DFT results

## non-crystalline Al2O3 carrying 7.2 fluorine atoms per nm² of surface, surface Al atom (bonded to 2 F and O, and to 2 F of the adsorbate; 0.9 Å below the adsorbate-free surface's top heavy atom) beside reacted NF3 (split into NO (with O from the slab, with no bond to the surface) and 3 × F (on Al)), adsorbed at a surface density of 0.90 × 10¹⁴ per cm²
r2SCAN on r2SCAN+rVV10 geometries results
remark: one small patch, and a learned potential made the glass; the surface is metastable, as it has a lower form; other products may be lower
Bader charge of Al (ground state): 2.53 e
Bader charge of Al (with the core hole, counting its charge): 3.05 e